Calculated properties

LDA predicts that a parallel bilayer of CdI2-type PbBr2 in AbC AbC stacking (sites lettered from the bottom, anions in capitals) (remark: not checked against measurements) has a van der Waals gap (distance between facing atomic planes) of 2.756 Å, an interlayer shear mode frequency in the rigid-layer approximation of 15.0 1/cm and a rigid-layer breathing mode frequency of 24.5 1/cm.